Ta3MoN2 [P3m1], C substituting for N (next to 6 Ta), 1 in 8
functional: GAM
D(E) averaged from about 0.4 eV below to about 0.4 eV above E_F: 0.514 states/eV per atom

CaNb2Ir2 [I4/mmm]
functional: vdW-DF2
D(E) averaged from about 0.4 eV below to about 0.4 eV above E_F: 0.605 states/eV per atom